Task: estimate the detailed balance with unit sticking on r2SCAN+rVV10//rev-vdW-DF2 result for AlH2Cp adsorbed on Al/Co-terminated CoAl(110) (remark: the same calculation in rev-vdW-DF2 missed its lab check on binding energies; the slab's lower magnetic state isn't used).
Answer: log10 of the desorption rate constant in s⁻¹ (200 °C) -28.9, log10 of the desorption rate constant in s⁻¹ (300 °C) -20.5 and log10 of the desorption rate constant in s⁻¹ (400 °C) -14.6

Q: What does r2SCAN+rVV10//rev-vdW-DF2 give for adsorbed CH₃CH(CH₃)NHCCH on Co/Si-terminated CoSi(100) (remark: the same calculation in rev-vdW-DF2 missed its lab check; the slab's lower magnetic state isn't used)?
A: The adsorption energy (negative if bound) is -3.15 eV and the formation energy (against CH4(g), NH3(g) and H2(g)) is 4.61 eV.

Q: What does ωB97M-V//ωB97X-D3(BJ) give for the gas-phase reaction Al(CH3)3 + cyclo[OSiH2OSiH2OSiH2] → Al(OSiH2OSiH2OSiH2CH3)(CH3)2 (second reactant: a molecular model of a siloxane ring of three Si; surface modeled: silica) (remark: not checked against measurements; the new group bends back onto the metal, which a surface may not allow)?
A: The reaction enthalpy at 298 K is -123.6 kJ/mol, the Gibbs energy of reaction at 100 °C and 1 bar is -61.5 kJ/mol, the Gibbs energy of reaction at 200 °C and 1 bar is -45.5 kJ/mol, the Gibbs energy of reaction at 300 °C and 1 bar is -29.9 kJ/mol and the Gibbs energy of reaction at 400 °C and 1 bar is -14.6 kJ/mol.

Q: What does HSE06 hybrid DFT give for Hf on Mg's site in MgO [Fm-3m]?
A: The distance from the Hf atom to its nearest neighbour, O (charge +2) is 2.08 Å, the displacement of the Hf atom from the lattice site (charge +2) is 0.00 Å, the distance from the Hf atom to its nearest neighbour, O (charge 0) is 2.20 Å and the displacement of the Hf atom from the lattice site (charge 0) is 0.00 Å.

Q: What does TASK on r2SCAN geometries give for P-doped Ge (Fd-3m, 3.12 at.% substitutional P, 1.4×10²¹ cm⁻³) (neutral dopants in a periodic supercell, undoped r2SCAN lattice parameters, without SOC, CBM taken at L) (remark: not checked against measurements)?
A: The energy of the conduction valley at Γ relative to the band edge (undoped host) is -0.077 eV, the change on doping in the energy of the conduction valley at Γ relative to the band edge is -0.084 eV, the energy of the conduction valley at 0.81 of the way from Γ to X relative to the band edge (undoped host) is 0.439 eV and the change on doping in the energy of the conduction valley at 0.81 of the way from Γ to X relative to the band edge is 0.016 eV.

Task: estimate the LAK on r2SCAN geometries result for an O atom (bonded to 2 In and 1 Ga at 1.91 to 2.13 Å) in amorphous In-Ga-Zn-O (In:Ga:Zn = 4:1:1) (melt-quench model no. 4, without defects) (remark: such values missed their lab check; a learned potential made the glass).
Answer: quadrupole coupling C_Q of ¹⁷O 4.29 MHz

Task: estimate the PBEsol (partly with r2SCAN force constants) + T-matrix and Boltzmann transport result for the Si vacancy in β-Si₃N₄ (charge state -4, free-carrier scattering neglected, directionally averaged) (remark: the same calculation in r2SCAN missed its lab check on dopants that give free carriers; the defect's scattering is probably a little low; this method makes the pure crystal's conductivity far too high; a defect's relative effect may be much too large; a lower structure may have been missed; this charge state may not be the stable one).
Answer: threshold defect concentration (lowering the lattice thermal conductivity at 300 K by 10%) 4e+18 cm⁻³ and threshold defect concentration (lowering the lattice thermal conductivity at 300 K by 50%) 5.6e+19 cm⁻³

Q: What does rev-vdW-DF2//r2SCAN+rVV10 give for the reaction O-H* + AlMe3 → O-AlMe2* + CH4 (first ligand exchange) on amorphous Ta2O5 with 4.7 OH per nm² (1.27 nm² cell) (remark: r2SCAN+rVV10 missed its lab check on barriers; one patch of a glass that a learned potential made)?
A: The activation barrier (from the adsorbed state) is 0.17 eV, the transition-state energy (relative to the separated reactants) is -1.30 eV and the reverse barrier (from the adsorbed products) is 1.58 eV.

Q: What does unimolecular rate theory on ωB97M-V//PBE0-D3(BJ) give for gaseous Mo(CH2CHCH2)Cp(CO)2 (N₂ bath gas at 100 Pa, reactant at 10 Pa) (remark: this method missed its lab check on main-group rates; a ground state's spin is unsure)?
A: The log10 of an upper bound on the total one-step unimolecular decomposition rate in s⁻¹ (100 °C) is -7.6, the log10 of an upper bound on the total one-step unimolecular decomposition rate in s⁻¹ (200 °C) is -2.1, the log10 of an upper bound on the total one-step unimolecular decomposition rate in s⁻¹ (300 °C) is 1.5, the log10 of an upper bound on the total one-step unimolecular decomposition rate in s⁻¹ (400 °C) is 4.0 and the temperature at which an upper bound on the total one-step unimolecular decomposition rate reaches 0.01 s⁻¹ is 200 °C.

Q: What does transition-state theory on rev-vdW-DF2//r2SCAN+rVV10 give for the reaction O-H* + HfCp(NMe2)3 → O-Hf(C5H5)(NMe2)2* + HNMe2 (HfCp(NMe2)3 = (cyclopentadienyl)tris(dimethylamido)hafnium) at a full inhibitor layer of 2,2,6,6-tetramethyl-3,5-heptanedione (enol) (bound by Hthd + OH* → C11H19O2* + H2O; 1.4 per nm²) on OH-terminated amorphous SiO₂ (4.1 OH nm⁻²) (in-plane cell area 1.45 nm², pressure of the gas 10 Pa) (remark: not checked against measurements; one patch of a glass that a learned potential made; the reference layer relaxed to a lower form; the slab has a lower form; with estimated vibrations)?
A: The Arrhenius activation energy of the reaction from the adsorbed state (250 °C) is 1.48 eV, the log10 of the rate constant of the reaction from the adsorbed state in s⁻¹ (250 °C) is -4.7, the log10 of the reverse rate constant in s⁻¹ (250 °C) is 10.1 and the log10 of the reaction probability per collision (250 °C) is -17.2.

Task: estimate the r2SCAN+rVV10 with HSE06 band edges result for a Ti atom occupying a B lattice site (Ti(B)) in h-BN [#194] (remark: such peaks were too low in GaN; this method missed its lab check on levels).
Answer: emission peak if radiative (hole capture at charge 0) 2.71 eV

Q: What does r2SCAN+rVV10 give for benzene adsorbed on TiN(111), with a full layer of NH in the places of the next N (molecular adsorbate, areal density 1.08 nm⁻²) (remark: an idealized termination)?
A: The shortest nonbonded distance from adsorbate C to surface H is 2.71 Å.

Task: estimate the r2SCAN meta-GGA result for a Ga atom (bonded to 4 O; 3.88 Å from the defect) at an O vacancy (charge 0; the missing O was bonded to 2 In and 1 Ga; nearest metals In at 2.2 Å, In at 2.3 Å, Ga at 2.9 Å, In at 3.0 Å and Zn at 3.4 Å) in amorphous In-Ga-Zn oxide (In:Ga:Zn = 2:3:1) (remark: not checked against measurements; a learned potential made the glass; it may ionize in a larger cell; with the core hole its sign may differ).
Answer: initial-state Ga 1s binding-energy shift (relative to its element's mean in the defect-free film) 0.22 eV and initial-state Ga 1s binding-energy shift (relative to the same atom without the defect) 0.03 eV

Q: What does rev-vdW-DF2 give for solid Al(C3H9As)Br3 (C3H9As has SMILES C[As](C)C) (molecular solid in P21/m, primitive cell of 2 formula units, assumed to pack like the corresponding gallium compound)?
A: The density is 2.469 g/cm³, the lattice constant along the unique axis is 10.651 Å and the lowest optical phonon wavenumber at Γ is 25 cm-1.

Q: What does ωB97M-V/SMD//B3LYP-D4 with 12 explicit outer waters give for the displacement of one H₂O from [Zn(H₂O)₆]²⁺(aq) by C₂H₃N₄⁻(aq) to form [Zn(C₂H₃N₄)(H₂O)₅]⁺(aq) (ligand, in any protonation state: 3-amino-1,2,4-triazole) (remark: this method missed its lab check; the method's mean absolute error on like measurements is 1.8 log units)?
A: The log10 of the binding constant at 25 °C is 6.3 and the standard Gibbs energy of reaction at 25 °C is -36.0 kJ/mol.

Task: estimate the HSE06 on r2SCAN geometries result for an Cu atom dissolved interstitially in amorphous Nb₂O₅ (charge state q = +1, electron chemical potential at midgap, average over the cells' most stable sites) (remark: not checked against measurements; a learned potential made the glass; the glass settled further in some cells).
Answer: solution energy (against a free Cu atom) -3.53 eV